Compound, Symmetry, Functional, Computed bandgap [eV]
SnCaSi4O10, "P4/ncc, tetragonal", DFT (r2SCAN), 3.91
Al2Fe7Y3, "R-3m, rhombohedral", DFT (r2SCAN), 0.00
Zr4Nb3, P21/m, DFT (r2SCAN), 0.00
TaSnAlO6, "P-31c, trigonal", DFT (r2SCAN), 3.33
PdRbHBr6, "P-1, triclinic", hybrid DFT (HSE06), 1.36
Li2PdF5, Cmcm, DFT (r2SCAN), 1.13
GaCu2TlS4, "I-42m, tetragonal", hybrid DFT (HSE06), 0.59
SnAuV6, "Amm2, orthorhombic", DFT (r2SCAN), 0.00
ordered LaAu2Sn0.5Ge1.5, "P-4m2, tetragonal", hybrid DFT (HSE06), 0.00
RaSe3, "P-421m, tetragonal", hybrid DFT (HSE06), 1.93
CsLi2YI6, P1, r2SCAN+rVV10, 3.55
GaSc2Si, "Amm2, orthorhombic", DFT (r2SCAN), 0.00